Simulation summary

Task: estimate the transition-state theory on optB88-vdW//r2SCAN+rVV10 result for the reaction Hf(NO3)4 → Hf(NO3)3* + NO3* at a full inhibitor layer of (dimethylamino)trimethylsilane (bound by SiMe3(NMe2) + H* → SiC3H9* + C2H7N; 2.5 per nm²), less one molecule per cell, on a-HfO$_{2}$ (6.7 OH/nm²) (surface cell area 1.19 nm², p = 10 Pa) (remark: not checked against measurements; one patch of a glass that a learned potential made; with estimated vibrations).
Answer: Arrhenius activation energy E$_{a}$ with the adsorbed state as initial state, T = 250 °C 0.32 eV, log10 of the forward rate constant from the adsorbed state (s⁻¹) at 250 °C 10.0, decadic logarithm of the reverse reaction rate constant, k in s⁻¹, at 250 °C 8.9 and log₁₀ of the forward reaction rate per surface site (s⁻¹) at 250 °C, back reaction ignored 4.0

Q: What does transition-state theory on r2SCAN+rVV10 give for the reaction AlMe3 → AlMe2* + Me* (AlMe3 = trimethylaluminium) at a full inhibitor layer of aniline (bound by aniline → C6H6N* + ½ H2; 2.7 per nm²), less one molecule per cell, on bare W(110) (1.48 nm² cell, gas at 10 Pa) (remark: not checked against measurements; with estimated vibrations)?
A: The Arrhenius activation energy E$_{a}$ with the adsorbed state as initial state, T = 250 °C is 0.16 eV, the log10(A / s⁻¹) for the reaction from the adsorbed state at 250 °C is 13.1, the log10 of the forward rate constant from the adsorbed state (s⁻¹) at 250 °C is 11.6, the decadic logarithm of the reverse reaction rate constant, k in s⁻¹, at 250 °C is 9.2 and the log₁₀ of the forward reaction rate per surface site (s⁻¹) at 250 °C, back reaction ignored is 4.4.

Task: estimate the transition-state theory on optB88-vdW//r2SCAN+rVV10 result for the reaction Ru(EtCp)2 → C14H17Ru* + H* (by C-H scission, and then H2O leaves to the gas; Ru(EtCp)2 = bis(ethylcyclopentadienyl)ruthenium) at a full inhibitor layer of 3-hexyne (bound by hexyne + H* → C6H11*; 2.8 per nm²), less one molecule per cell, on native oxide of Co metal (wurtzite CoO(0001) model, 5.7 bridging OH groups per nm²) (surface cell area 1.40 nm², p = 10 Pa) (remark: not checked against measurements; this method nearly closes the oxide's gap; with estimated vibrations).
Answer: Arrhenius activation energy E$_{a}$ with the adsorbed state as initial state, T = 250 °C 1.33 eV, log10 of the forward rate constant from the adsorbed state (s⁻¹) at 250 °C -0.7, decadic logarithm of the reverse reaction rate constant, k in s⁻¹, at 250 °C 9.3, Arrhenius-form activation energy for release of the gaseous product from the surface at 250 °C 0.87 eV, common logarithm of k$_{des}$ in s⁻¹ for the volatile product at 250 °C 8.8 and log10 of the reaction probability per impingement at T = 250 °C -9.4

Q: What does transition-state theory on HSE06-D3(BJ)//r2SCAN+rVV10 give for the reaction O-[C10H23Si]* + Ru(EtCp)2 → O-Ru(EtCp)* + [C10H23Si]EtCp (Ru(EtCp)2 = bis(ethylcyclopentadienyl)ruthenium) at a full inhibitor layer of (dimethylamino)dimethyl(octyl)silane (bound by SiMe2(nOct)(NMe2) + H* → SiC10H23* + C2H7N; 2.8 per nm²) on a-SiO$_{2}$ (4.1 OH/nm²) (surface cell area 1.45 nm², p = 10 Pa) (remark: not checked against measurements; a structure isn't fully relaxed; from a constrained structure, not a true saddle; one patch of a glass that a learned potential made; the slab has a lower form; with estimated vibrations)?
A: The Arrhenius activation energy E$_{a}$ with the adsorbed state as initial state, T = 250 °C is 5.90 eV, the log10 of the forward rate constant from the adsorbed state (s⁻¹) at 250 °C is -45.8 and the log10 of the reaction probability per impingement at T = 250 °C is -54.7.